Computed values

Crystal  Space group  Method  Result
PdSnY  P6̄2m  r2SCAN meta-GGA  unscreened Drude plasma frequency ħω_p 3.02 eV; smallest principal Drude plasma energy ħω_p 2.55 eV; lowest plasmon energy ħω_pl 13.84 eV; Q_LSP (−ε′/ε″) at 633 nm 0.04; solar energy absorption of an opaque layer 47 %; visible light transmission (VLT) through a 10 nm film 28 %
P₂PdSn₄  P2/m  r²SCAN+rVV10  unscreened Drude plasma frequency ħω_p 3.38 eV; smallest principal Drude plasma energy ħω_p 2.54 eV; lowest plasmon energy ħω_pl 14.89 eV; solar energy absorption of an opaque layer 53 %; visible light transmission (VLT) through a 10 nm film 23 %; width of the hyperbolic region 0.00 eV
Ag₂BiGa₂  P4/mbm  r2SCAN meta-GGA  unscreened Drude plasma frequency ħω_p 6.60 eV; smallest principal Drude plasma energy ħω_p 6.19 eV; lowest plasmon energy ħω_pl 11.06 eV; Q_LSP (−ε′/ε″) at 633 nm 1.2; solar energy absorption of an opaque layer 19 %; visible light transmission (VLT) through a 10 nm film 15 %
SV₃  P4₂/nbc  r2SCAN meta-GGA  unscreened Drude plasma frequency ħω_p 1.89 eV; smallest principal Drude plasma energy ħω_p 1.83 eV; lowest plasmon energy ħω_pl 23.12 eV; solar energy absorption of an opaque layer 37 %; visible light transmission (VLT) through a 10 nm film 15 %; width of the hyperbolic region 0.00 eV